First-principles data

ordered Cd0.25Zn0.75Se in P-43m, +0.8% (001) biaxial strain by PBEsol -> hole mass (harmonic mean over directions) 0.195 m_e, energy relative to the unstrained cell 0.521 meV/atom, mean in-plane stress, positive in tension 0.525 GPa